DFT results

* tetragonal K2NaZnF6 in I4/m, tetragonal, Al replacing Zn, on 1 of 4 sublattice sites: DFT (PBEsol) substitutional energy -7.93 eV
* tetragonal Ni6SiSb in P4/mmm, tetragonal, Ge replacing Sb, on 1 of 4 sublattice sites: DFT (r2SCAN) substitutional energy -0.69 eV
* orthorhombic Y3Ni2Si2 in Immm, orthorhombic, (010) facet, film 8.1 angstroms in thickness: optPBE-vdW work function 3.47 eV
* tetragonal Fe4IrCoSi2 in P-4m2, tetragonal, neutral Co antisite on the Ir site, 32 atoms/cell: DFT (r2SCAN) N(E) within ~0.4 eV of EF 0.486 states/eV per atom, electron spin polarization in an energy window around EF -10.74 %, total magnetic moment per cell 42.37 Bohr magnetons, largest atomic spin magnetic moment 2.923 Bohr magnetons
* monoclinic Au5Cu4Ga2 in C2/m, monoclinic: DFT (r2SCAN) minimum interatomic distance 2.621 angstrom
* monoclinic Ba2OHI in C2/m, monoclinic, (100) facet, film 12.2 angstroms in thickness: r2SCAN+D3(BJ)-ATM computed band-gap energy 3.60 eV
* cubic Ni3CuO in Pm-3m, cubic: DFT (PBEsol) lattice parameter along the a axis 3.718 angstrom
* BaHfAu2Ga2 in P-6m2, (11-20) surface, 6.7 Å film: HISS+SOC N(E) within ~0.2 eV of EF 0.374 states/eV per atom
* orthorhombic ordered Sn1.5Ge2.5C in Imm2, orthorhombic: DFT (PBEsol) N(E) within ~0.2 eV of EF 0.175 states/eV per atom
* orthorhombic TiRh6Al5 in Cmmm, orthorhombic, neutral missing Rh atom (next to 7 Al and 1 Ti), supercell size: 36 atoms, reference: pure elements: PET-OMat-S (machine-learned potential) formation energy E_f 2.10 eV
* cubic K2Pb2O3 in I213, cubic, Cl replacing O, on 1 of 12 sublattice sites: DFT (r2SCAN) ⟨d⟩ from the doped site to its 2 NNs 2.851 angstrom, ΔV_atom/V_atom 5.270 %
* Ba2MgP2 in Cmc21: BEEF-vdW electron effective mass 0.48 m0
* monoclinic Ca2ZnNAs in P21/m, monoclinic, (100) facet, film 6.3 angstroms in thickness: SOGGA electron affinity 1.95 eV
* trigonal Ti3Mn8Ga in P3m1, trigonal, vanadium replacing Ti (next to 1 Ga, 12 Mn and 3 Ti), on 1 of 9 sublattice sites: r2SCAN+rVV10 N(E) within ~0.4 eV of EF 1.034 states/eV per atom
* rhombohedral SrPdBi2O6 in R3, rhombohedral, Si replacing Bi (site 2 of 2), on 1 of 8 sublattice sites: DFT (PBEsol) total magnetic moment per cell 1 Bohr magnetons, largest atomic spin magnetic moment 0.146 Bohr magnetons
* rhombohedral LaRuPd2Al4 in R-3m, rhombohedral, neutral native Al interstitial, 32 atoms/cell: MS0 N(E) within ~0.4 eV of EF 0.404 states/eV per atom